Compound  Space group  System  Method  Remark  Result  observed
Sc₄C₃(211) surface  I4̄3d  -  r2SCAN+rVV10  may be polar  surface energy per unit area 2.17 J m-2  -
Mo₂B₂O₉  C2  -  HSE06  -  calculated E_g^dir 4.63 eV  -
W₂ZrO₇  P1̄  -  r2SCAN+rVV10  -  ρ 8.01 g/cc; signed distance to the hull of all other phases (positive above) 45 meV/atom; energy of cohesion 6.96 eV per atom; electronic DOS g(E_F) 0.05 per eV per atom  -
rock-salt NbC  -  -  the RPA on the bulk modulus (on r2SCAN's orbitals)  -  B_0 (RPA) 311 GPa  bulk modulus = 311 GPa (NaCl type)
NbO₂F  R3  -  DD-RSH-CAM with spin-orbit coupling  -  calculated E_gap 7.29 eV  NbO2F (ReO3 type, Pm-3m): optical gap = 3.1 eV (diffuse reflectance)
rock-salt BaS  Fm3̄m  -  diffusion Monte Carlo on cohesion (with LDA's fixed nodes)  -  DMC atomization energy per atom 4.84 eV per atom  cohesive energy = 217.6 kcal/mol (experimental atomization energy per formula unit)
Magnéli phase Ti₆O₁₁  P1̄  -  r2SCAN+U  -  E_form -3.26 eV per atom  formation enthalpy = -5248.1 kJ/mol (298 K)
Fe2SiO4  I-42d  -  r2SCAN+U  -  bulk modulus 98 GPa  Fe2SiO4 (ahrensite, Fd-3m): bulk modulus = 200 GPa (adiabatic, ultrasonic interferometry)
Bi₂O₃  R3  -  r2SCAN  -  E_form -1.10 eV per atom  Bi2O3 (P21/c): formation enthalpy = -573.9 kJ/mol
Ta3V5Ru16ZnSi7  I-4m2  -  r2SCAN  -  bulk modulus 269 GPa  -
Fe3Mo2F15  C2/m  -  r2SCAN+U  the magnetic order is undecided  magnetization M 0.00 Bohr magnetons per atom  -
La3BiS3  Cc  no spin  r2SCAN+rVV10  -  E_form -2.12 eV per atom  -